Simulation summary

At the transition-state theory on HSE06-D3(BJ)//r2SCAN+rVV10 level, the reaction MoF6 → MoF5* + F* on monoclinic HfO₂(001) after amination to coverages of 3.8 nm⁻² bridging NH₂ and 3.8 nm⁻² bridging OH (at a gas pressure of 10 Pa, in a 1.06 nm² simulation cell) (remark: r2SCAN+rVV10 missed its lab check on sticking probabilities; includes a surface proton's move; other bonds change too; the slab has a lower form) shows a Arrhenius activation energy of the reaction from the adsorbed state (250 °C) of 0.26 eV, a log10 of the rate constant of the reaction from the adsorbed state in s⁻¹ (250 °C) of 10.2 and a log10 of the forward rate per site in s⁻¹, ignoring the reverse reaction (250 °C) of 4.2. At the transition-state theory on r2SCAN+rVV10 level, the reaction WCl4* + H2 → WHCl3* + HCl on amorphous SiO₂ with 4.1 OH nm⁻² after the reaction O-H* + WCl₅ → O-WCl₄* + HCl (at a gas pressure of 10 Pa, in a 1.45 nm² simulation cell) (remark: not checked against measurements; one patch of a glass that a learned potential made; the precursor's own reaction is doubtful; the saddle may be that of another motion; the slab has a lower form) shows a Arrhenius activation energy of the reaction from the adsorbed state (250 °C) of 1.00 eV, a log10 of the prefactor of the reaction from the adsorbed state in s⁻¹ (250 °C) of 11.4, a log10 of the rate constant of the reaction from the adsorbed state in s⁻¹ (250 °C) of 1.8, a log10 of the reverse rate constant in s⁻¹ (250 °C) of 12.4 and a log10 of the reaction probability per collision (250 °C) of -11.8. According to transition-state theory on r2SCAN+rVV10, the reaction ZrCp(NMe2)3 → Zr(C5H5)(NMe2)2* + NMe2* (ZrCp(NMe2)3 = (cyclopentadienyl)tris(dimethylamido)zirconium) at a full inhibitor layer of aniline (bound by aniline → C6H6N* + ½ H2; 4.5 per nm²), less one molecule per cell, on clean (100)-oriented TiN surface (at a gas pressure of 10 Pa, in a 1.78 nm² simulation cell) (remark: not checked against measurements; with estimated vibrations) has a Arrhenius activation energy of the reaction from the adsorbed state (250 °C) of 1.74 eV, a log10 of the prefactor of the reaction from the adsorbed state in s⁻¹ (250 °C) of 8.1, a log10 of the rate constant of the reaction from the adsorbed state in s⁻¹ (250 °C) of -8.7, a log10 of the reverse rate constant in s⁻¹ (250 °C) of -3.9 and a log10 of the reaction probability per collision (250 °C) of -21.3. At the transition-state theory on rev-vdW-DF2//r2SCAN+rVV10 level, the reaction Mn(iPr-amd)2 → C16H33MnN4* + H* (by C-H scission; Mn(iPr-amd)2 = bis(N,N'-diisopropylacetamidinato)manganese) on clean Cu(111) (at a gas pressure of 10 Pa, in a 1.48 nm² simulation cell) (remark: this method missed its lab check on sticking probabilities; crowded by its periodic images; the adsorbed molecule has a nearly broken bond; with estimated vibrations) shows a Arrhenius activation energy of the reaction from the adsorbed state (250 °C) of 1.09 eV and a log10 of the rate constant of the reaction from the adsorbed state in s⁻¹ (250 °C) of 4.6.